Formula, Symmetry, Method, E_form [eV per atom]
Y3Pt2Zn9, Immm, DFT-r2SCAN, -0.58
AgNiCl2F3, C2/c, r2SCAN+U, -1.23
Ti2Ta4C3S3, C2/c, DFT-r2SCAN, -1.07
Mn9Au31, P4/m, DFT-r2SCAN, -0.21